Computed values

Within r2SCAN+rVV10, CrTiF6 (space group R-3) is found to have a calculated band gap of 0.5 eV.
Within r²SCAN, MgFe2Al5 (space group Pnnm) is found to have a formation energy of -0.1 eV/atom.
NaCaY2F9 (space group P-3) was studied in r2SCAN0, where its formation energy equals -4.3 eV/atom.
CaCdPb (space group P-62m) was studied in r²SCAN, where its volume equals 28 Å³/atom.
Within r²SCAN, MnAg7O2 (space group R-3m) is found to have a formation energy of -0.6 eV/atom.
Within r²SCAN, Mn2OCl2 (space group Fdd2) is found to have a density of 3.64 g/cm³ and a cohesive energy of 4.05 eV/atom.
Yb2Au (space group Pnma) was studied in r²SCAN, where its density equals 11.34 g/cm³, its energy above competing phases equals -9 meV/atom, its cohesive energy equals 3.21 eV/atom and its states at Fermi level equals 0.99 per eV per atom.
Within r2SCAN+rVV10, CsAg4BaTe4 (space group P4/mmm) is found to have a bulk modulus of 35 GPa.